DFT results

Ba3GaSe5 (P-1) | r2SCAN+rVV10 | bulk modulus 34 GPa
Zr4Mn3Fe3Pd2 (P-6m2) | r2SCAN meta-GGA | bulk modulus 121 GPa
Y3RuTe2 (yttrium ruthenium telluride) (C2/m, no. 12) | r2SCAN meta-GGA | bulk modulus 65 GPa
Li6Pb2O7 (lithium lead oxide) (P-1, no. 2) | r2SCAN meta-GGA | bulk modulus 63 GPa